Simulation summary

antipolar orthorhombic (Pbca) ZrO2 with Se on 1.56% of the anion sites (relaxed lattice, Zr32O63Se simulation cell) was studied in r2SCAN+rVV10, where its mean Bader charge of Zr equals 2.68 e, its mean Bader charge of O equals -1.34 e and its mean Bader charge of Se equals -1.00 e.
monoclinic (P21/c) ZrO2 with La on 6.25% of the cation sites and compensating vacancies on 1.56% of the O sites (clamped to the polar phase's (001) plane at 0% biaxial strain, in its own lowest orientation, one quasi-random Zr30La2O63 cell) was studied in r2SCAN+rVV10, where its mean Bader charge of Zr equals 2.67 e.